First-principles data

r²SCAN+rVV10 with HSE06 band edges run on Y2O3(110)/CuCl(110) interface finished: VBM of the film relative to the substrate = -2.42 eV, CBM of the film relative to the substrate = 0.89 eV